First-principles data

compound & space group & system & functional & remark & E$_{form}$ [eV] \\
\hline
monoclinic ordered Hg$_{0.375}$Zn$_{0.625}$Te & Cm, #8 & neutral mercury vacancy (site 2 of 2), 32-atom supercell, elemental reference states & r²SCAN & - & 1.62 \\
tetragonal Mg$_5$IrPt$_4$ & P4/mmm, #123 & neutral iridium vacancy, 40-atom supercell, elemental reference states & HSE06 & doubtful: it includes the strain energy of another functional's geometry & 0.70 \\
VWIr2 & P4/mmm & neutral Ir vacancy, 32-atom cell, from the pure elements & rMS-RPBEl & doubtful: it includes the strain energy of another functional's geometry & 3.88 \\
Ti5TaAl6 & Cmmm & neutral Ti vacancy (next to 8 Al and 4 Ti), 36-atom cell, from the pure elements & r2SCAN+SOC & - & 2.14 \\
orthorhombic Ba$_2$TaAs$_3$ & Cmcm, #63 & neutral barium vacancy, 24-atom supercell, elemental reference states & PBEsol & - & 2.76 \\
orthorhombic HfTa$_2$NbC$_4$ & Pmm2, #25 & neutral niobium vacancy, 32-atom supercell, elemental reference states & r²SCAN & doubtful & 4.68 \\
monoclinic In$_3$Ga$_2$Al$_3$P$_8$ & Pm, #6 & neutral phosphorus interstitial, 32-atom supercell, elemental reference states & BEEF-vdW & doubtful: it includes the strain energy of another functional's geometry & 3.22 \\
HfTiMn4 & F-43m & neutral Hf-on-Ti antisite, 24-atom cell, from the pure elements & MS2 & doubtful: it includes the strain energy of another functional's geometry & -0.12 \\
In3Al3N5P & Cm & neutral Al vacancy (site 2 of 3), 36-atom cell, from the pure elements & PBEsol & - & 5.05 \\
monoclinic AlAsSe$_3$ & C2/m, #12 & neutral selenium vacancy (next to 3 Al), 30-atom supercell, elemental reference states & LDA & doubtful: it includes the strain energy of another functional's geometry & 1.76 \\
In7GaPAs7 & P1 & neutral In vacancy (site 3 of 7), 32-atom cell, from the pure elements & r²SCAN & - & 3.66 \\
monoclinic TiCu$_7$Al$_5$ & C2, #5 & neutral aluminum vacancy (next to 6 Al, 7 Cu and 1 Ti), 26-atom supercell, elemental reference states & PBEsol & - & 2.23 \\